Computed values

SnGe [P6$_{3}$/mmc, no. 194]
functional: PET-OMat-S (machine-learned potential)
formation energy from the elements: 0.2 eV/atom